Computed values

Formula; Space group; System; Theory; Remark; Result
two-dimensional NbOF2 monolayer with the NbOI2-type lattice; -; relaxed from a polar initial structure; r²SCAN; "the same calculation in r2SCAN+rVV10 missed its lab check; another form is lower than the polar one"; polar displacement of the metals along the metal-oxygen chain axis 0.096 Å
intermediate in the gas-phase exchange of ligands between Co(CH2CHCH2)(CO)3 and AlH(CH3)2 to give CoH(CO)3 and Al(CH2CHCH2)(CH3)2; -; off-pathway species, S = 0, with both reactant-side and product-side bonds; ωB97X-D3(BJ) (ωB97X-V for some structures); -; entropy at 298 K and 1 bar relative to the separated reactants -180.2 J/(mol K)
GaN(0001), with NH2 on three in four of the top Ga atoms and NH3 on the rest, after adsorbing 1.9 HCl per nm²; -; 1.05 nm² cell; r2SCAN+rVV10; "a rebuilt layer, which a real surface needn't reach; the polar slab has an unscreened field"; "mean Bader charge (added H bonded to 1 N) 0.36 e; mean H-N bond length (added H bonded to 1 N) 1.018 Å"
zirconium(IV) silicate (ZrSiO4); I41/amd; O-site N neighboring a vacant O site (N_O–Va_O), charge +2, spin 1/2, about Cs symmetry, nucleus: N with 1 Si at 1.77 Å and 2 Zr at 2.23 to 2.28 Å, part of the defect and with the most spin; PBEsol on HSE06 geometries; -; "isotropic ¹⁴N hyperfine coupling a 19.0 MHz; axial ¹⁴N hyperfine coupling b (A∥ = a + 2b) 35.5 MHz; quadrupole coupling eQVzz/h of ¹⁴N 4.82 MHz; net spin on the atom (in its Voronoi cell) 0.793 electrons"
reaction of SiH(CH3)3 with HBr to form SiHBr(CH3)2 and CH4 in the gas phase; -; -; ωB97X-D3(BJ); -; "activation entropy at 298 K and 1 bar (from separated reactants, singlet path) -138.5 J/(mol K); zero-point contribution to the activation enthalpy (from separated reactants, singlet path) 8.5 kJ/mol"
the gas-phase ion-pair formation e⁻ + InMe3(NCMe) → InMe2(NCMe)⁺ + CH3⁻ + e⁻; -; NCMe: acetonitrile; CCSD(T)//ωB97X-D3(BJ); not checked against measurements; thermochemical threshold energy at 0 K 7.60 eV
hydroxylated α-Al2O3(0001) with a bridging OH density of 15.3 nm⁻²; -; "band of the bend of OH bonded to two Al (the 3rd highest in wavenumber of 4 such; one mode per cell) at the reacting site after the step O-H* + MoF6 → O-MoF5* + HF, cell area 1.4 nm²"; rev-vdW-DF2; "not checked against measurements; the product may have lower forms"; infrared intensity (per cell, field normal to the surface) 5.9 km/mol
Al[CH3CH(CH2)CH3]2 adsorbate on the Al-terminated NiAl(100) slab; -; -; rev-vdW-DF2; some starts fell apart, so it may be short-lived; "net Bader charge on the adsorbate -0.57 e; work function change on adsorption (one adsorbate per 1.0 nm²) -0.27 eV; highest harmonic wavenumber of the adsorbate 3003 cm-1"
product complex of the gas-phase protolysis Pt(CH3)3Cp + HBr → Pt(CH3)3Br + CpH; -; S = 0; ωB97X-D3(BJ); -; "Pt-C distance (bond that the reaction breaks) 2.50 Å; Pt-C Mayer bond order (bond that the reaction breaks) 0.46; H-Br distance (bond that the reaction breaks) 5.21 Å; H-Br Mayer bond order (bond that the reaction breaks) 0.00; Pt-Br distance (bond that the reaction forms) 2.51 Å; Pt-Br Mayer bond order (bond that the reaction forms) 0.66"
reaction Co(tmeda)Cl2* → Co(CH3N(CH2)CH2CH2N(CH3)CH3)Cl2* + H* on Si-terminated CoSi2(111) precovered with 5.4 CH3 per nm²; -; 1.49 nm² cell, tmeda: tetramethylethylenediamine; optB88-vdW//rev-vdW-DF2; "the same calculation in rev-vdW-DF2 missed its lab check on clean surfaces' barriers; the surface itself rearranges; any barrier to entering the layer is left out"; energy of the transition state relative to the gas-phase reactant -0.90 eV
hafnium zirconate (HfZrO4); Pc; Hf-site Ta neighboring a vacant O site (Ta_Hf–Va_O), polar orthorhombic phase, Hf and Zr in alternate (001) planes, charge -2, spin 1/2, on the O site with 1 Hf and 2 Zr at a mean 2.11 Å, about C1 symmetry, nucleus: O with 2 Hf at 2.13 to 2.24 Å and 2 Zr at 2.16 to 2.24 Å, 5.15 Å from the atom with the most spin; PBEsol on HSE06 geometries; -; "isotropic ¹⁷O hyperfine coupling a -7.51 MHz; axial ¹⁷O hyperfine coupling b (A∥ = a + 2b) -1.39 MHz; quadrupole coupling eQVzz/h of ¹⁷O -1.30 MHz; net spin on the atom (in its Voronoi cell) 0.009 electrons"
CH2NH adsorbate on Ni2Al3(10-11), Al-terminated; -; -; detailed balance with unit sticking on RPBE//rev-vdW-DF2; the same calculation in rev-vdW-DF2 missed its lab check on binding energies; "log10 of the desorption rate constant in s⁻¹ (200 °C) -3.1; log10 of the desorption rate constant in s⁻¹ (300 °C) 0.5; log10 of the desorption rate constant in s⁻¹ (400 °C) 3.1"
elemental silicon (Si); Fd-3m; Zn interstitial at the vacancy-type Frank partial, Burgers vector 1/3⟨111⟩, line along ⟨110⟩, fault plane (111), core structure: 5/7 ring, with every atom fourfold, one defect per 15.4 Å of line; dielectric-dependent r2SCAN hybrid on r2SCAN geometries; the same calculation in r2SCAN missed its lab check; binding energy to the dislocation (positive if they attract, Fermi level at mid-gap, charge 0 at the core and +1 in the bulk) 1.46 eV
4H-carborundum; P63mc; Si-site Be neighboring Si-site Sc (Be_Si–Sc_Si), 4H polytype, charge -1, on the Si site with 4 C at 1.88 to 1.89 Å, atom: Be with 4 C at 1.77 to 2.08 Å, part of the defect; r2SCAN ΔSCF; "such values missed their lab check, which had only other elements; HSE06 may give another structure; functionals differ on Be's initial-state shifts"; "initial-state part of the Be 1s shift (relative to Be on Si's site at charge -2) 0.65 eV; final-state (screening) part of the Be 1s shift (relative to Be on Si's site at charge -2) 0.08 eV"
amorphous In-Zn oxide (In:Zn = 1:5); -; "O atom (bonded to 4 Zn; 3.83 Å from the defect) at interstitial H (charge +1; as a hydroxyl; nearest metals Zn at 2.2 Å, Zn at 2.4 Å, Zn at 2.4 Å, Zn at 2.7 Å and In at 2.7 Å)"; LAK on r2SCAN geometries; "such values missed their lab check; a learned potential made the glass; includes a lasting rearrangement of the glass; the sign means little, as η is near 1"; quadrupole coupling C_Q of ¹⁷O 2.86 MHz
reaction of TiI4 with PH3 to form Ti(PH2)I3 and HI in the gas phase; -; -; CCSD(T)//ωB97X-D3(BJ); "the same calculation in ωB97M-V missed its lab check on activation energies; its basis overbinds saddles with such heavy atoms, so the barrier is probably too low"; activation enthalpy at 298 K (from separated reactants, singlet path) 147.1 kJ/mol
reactant complex of the gas-phase ligand exchange InF3 + Si(CH3)3(N(CH3)2) → In(N(CH3)2)F2 + SiF(CH3)3; -; S = 0; PW6B95-D3(BJ)//ωB97X-D3(BJ); not checked against measurements; enthalpy at 298 K relative to the separated reactants -159.6 kJ/mol
hydroxylated α-cristobalite SiO2(101) (single silanols, 4.9 OH/nm²); -; "band of the bend of CH bonded to two C and Hf (the highest in wavenumber of 4 such; 2 modes per cell) at the reacting site after the step O-H* + Hf(MeCp)2Me(OMe) → O-Hf(MeCp)2Me* + MeOH, cell area 1.6 nm²"; r2SCAN+rVV10; "such values missed their lab check in r2SCAN+rVV10; the product may have lower forms"; "harmonic wavenumber (intensity-weighted mean) 1257 cm-1; harmonic wavenumber with D in place of H 1001 cm-1"
formation of C* and OH* from CH* and O* on the Ir(100) facet; -; -; rev-vdW-DF2; this method missed its lab check; activation barrier from the separately adsorbed reactants 1.48 eV
Ru(0001) with one hcp-bound O atom per four top-layer Ru atoms (2×2 periodicity); -; "Cl atom (in Cl4W; bonded to W) of reacted WCl6 (split into Cl4W (on O and Ru) and 2 × Cl (on Ru)), θ = 0.99 nm⁻²"; r2SCAN ΔSCF on r2SCAN+rVV10 geometries; "not checked against measurements; other products may be lower"; "core-level Cl 2p3/2 binding-energy shift (relative to Cl bonded to W in gaseous WCl6, after adding the adsorbate-free surface's work function) -2.69 eV; initial-state part of the Cl 2p3/2 shift (relative to Cl bonded to W in gaseous WCl6, after adding the adsorbate-free surface's work function) -1.02 eV; final-state (screening) part of the Cl 2p3/2 shift (relative to Cl bonded to W in gaseous WCl6, after adding the adsorbate-free surface's work function) -1.67 eV"
Sb-doped InAs (F-43m, 2.8×10²⁰ cm⁻³, 1.56% of As sites substituted); -; regular array of uncharged dopant atoms, r2SCAN+rVV10-optimized cell of the undoped host, spin-orbit effects omitted; r²SCAN; not checked against measurements; "band velocity relative to the undoped band's (corrected for the array's band folding, conduction band, at the level that one electron per dopant would reach) 1; spectral weight kept by the unfolded band (conduction band, at the level that one electron per dopant would reach) 99 %; share of the band on Sb (conduction band, at the level that one electron per dopant would reach) 0.5 %; share of the band on the replaced atom before doping (conduction band, at the level that one electron per dopant would reach) 0.6 %"
reaction Ni(iPr-dad)2* → Ni(CH3CH(CH3)NCHCHNC(CH3)CH3)(iPr-dad)* + H* on Ni(111); -; iPr-dad: 1,4-diisopropyl-1,4-diazabutadiene; r2SCAN+rVV10//rev-vdW-DF2; "the same calculation in rev-vdW-DF2 missed its lab check; its magnetic state may differ from rev-vdW-DF2's; the barrier may be far too high, as the path may not begin at the reactant's lowest pose"; "activation barrier from the adsorbed reactant 0.53 eV; energy of the transition state relative to the gas-phase reactant -3.14 eV"
a-InZnO (In:Zn = 1:1); -; "In atom (with a share of the trapped electrons; neighbours O at 2.11, 2.11 and 2.18 Å; nearest metal Zn at 2.90 Å; 1.37 Å from the defect) at an O vacancy (charge 0; the missing O was bonded to 2 In and 2 Zn; nearest metals In at 1.4 Å, Zn at 1.7 Å, In at 2.6 Å, Zn at 2.7 Å and Zn at 3.0 Å)"; r²SCAN; "a learned potential made the glass; it may ionize in a larger cell"; gain of s electrons in the atom's sphere (relative to the same atom without the defect) 0.14
a-GaZnO (Ga:Zn = 1:5); -; "O atom (neighbours Zn at 1.83 Å (which has 4 O), Zn at 1.90 Å (4 O), Zn at 1.90 Å (4 O); 3.15 Å from the defect) at an O vacancy (charge 0; the missing O was bonded to 4 Zn; nearest metals Zn at 1.4 Å, Zn at 1.9 Å, Zn at 1.9 Å, Ga at 3.3 Å and Zn at 3.5 Å)"; LAK with a full core hole on r2SCAN geometries; "such values missed their lab check; a learned potential made the glass"; "shift of the onset of the O K-edge absorption (relative to the same atom without the defect) -0.28 eV; shift of the centroid of the O K-edge absorption (relative to the same atom without the defect) 0.00 eV"
short-circuited Ru(0001)/Hf0.5Zr0.5O2(111)/Ru(0001) capacitor with a polar Pca2_1 film; -; 6 cation planes thick, ordered alloy, hcp Ru strained to fit the film, abrupt single-domain model, polarization counted from cubic fluorite, with Hf in place of all the outermost cations at its top interface, polarized toward the top interface; PBEsol on r2SCAN+rVV10 geometries; not checked against measurements; out-of-plane electric field in the film (negative if it opposes the polarization) 0.6 MV/cm
a-InGaO (In:Ga = 1:2); -; "O atom (of a hydroxyl; neighbours Ga at 2.02 Å (which has 6 O), In at 2.26 Å (5 O), In at 2.35 Å (7 O); H at 0.994 Å; 0.99 Å from the defect) at interstitial H (charge -1; as a hydroxyl; nearest metals Ga at 2.3 Å, Ga at 2.5 Å, In at 2.5 Å, Ga at 2.9 Å and In at 3.0 Å)"; HSE06 on r2SCAN geometries; "such values missed their lab check; a learned potential made the glass; metals trap two of the electrons, and in HSE06 such forms are almost never as stable as charge +1; includes a lasting rearrangement of the glass"; "quadrupole coupling C_Q of ¹⁷O -4.15 MHz; field-gradient asymmetry η 0.68"
AlN(10-10) slab with each top Al terminated by a single NH2 and each top N by a single H; -; "surface N atom (bonded to H and Al, and to Zr of the adsorbate; accepting an H bond from N, donating an H bond to N; level with the adsorbate-free surface's top heavy atom) beside the adsorbed product of the step N-H* + ZrCp(NMe2)3 → N-Zr(C5H5)(NMe2)2* + HNMe2, θ = 1.08 nm⁻²"; PBEsol ΔSCF on r2SCAN+rVV10 geometries; "its lab check passed, but had no case like this; the product may have lower forms"; "core-level N 1s binding energy (from the vacuum level of the adsorbate-free surface, calibrated to one measured line) 399.91 eV; core-level N 1s binding-energy shift (relative to the substrate's own line) -1.03 eV"
In-Ga-Zn oxide (amorphous, 3:1:1 metal atomic ratio); -; "In atom (bonded to 6 O; 3.54 Å from the defect) (the higher in shift of 2 such) at an O vacancy with one H 2.1 Å away (charge -1; as H on metal; the missing O was bonded to 1 In and 3 Zn; the metals nearest to the vacant site are Zn at 1.6 Å, Zn at 1.9 Å, In at 2.0 Å, Zn at 2.7 Å and Zn at 3.3 Å)"; r²SCAN; "not checked against measurements; a learned potential made the glass; it may ionize in a larger cell; metals trap two of the electrons, and in HSE06 such forms are almost never as stable as charge +1; without the cell's charged background, about 0.2 eV higher per unit of positive charge; with the core hole its sign may differ"; "initial-state In 1s binding-energy shift (relative to its element's mean in the defect-free film) 0.08 eV; initial-state In 1s binding-energy shift (relative to the same atom without the defect) -0.13 eV"
surface reaction TaCl5(a) → TaCl4(a) + Cl(a) on the Al termination of Al3Ta(110) in the presence of 17.2 preadsorbed Al atoms per nm²; -; surface cell area 1.4 nm²; optB88-vdW//rev-vdW-DF2; "the same calculation in rev-vdW-DF2 missed its lab check on clean surfaces' barriers; no saddle was found on the path"; "energy of the proposed path's top relative to the gas-phase reactant -0.95 eV; energy of the proposed path's top less that on the clean surface, both relative to the gas 1.08 eV"
intermediate of the gas-phase ligand exchange NbBr5 + Al(N(CH3)2)3 → Nb(N(CH3)2)Br4 + Al(N(CH3)2)2Br; -; singlet state, old and new bonds both present; PBE0-D3(BJ)//ωB97X-D3(BJ); not checked against measurements; enthalpy at 298 K relative to the separated reactants -130.4 kJ/mol
GaSb (F-43m) with N on 3.12% of the Sb sites (5.5×10²⁰ cm⁻³); -; periodic array of neutral dopants, at the undoped r2SCAN+rVV10 lattice, no spin-orbit coupling; r²SCAN; "not checked against measurements; the doped cell is a semimetal"; "shift of the valence band edge on doping (aligned at the host's cores) -0.054 eV; spectral weight kept by the valence band edge 91 %; share of the valence band edge on N 1.2 %"
the reaction Rh(EtCp)(cod)* → Rh(cod)* + (EtCp)* on Rh(211) precovered with 1.1 (EtCp) per nm²; -; 1.78 nm² cell, cod: 1,5-cyclooctadiene; harmonic transition-state theory on r2SCAN+rVV10//rev-vdW-DF2; "the same calculation in rev-vdW-DF2 missed its lab check on clean surfaces' barriers; the slab's lower magnetic state isn't used; may be too fast, as any rise to the separated fragments isn't counted"; log10 of the reaction probability per collision from the gas (300 °C, if the layer doesn't block it) 0.0